Calculated properties

monoclinic ordered Zr0.5Ti0.5FeH (C2/m) was studied in HSE06, where its calculated band gap equals 0.00 eV.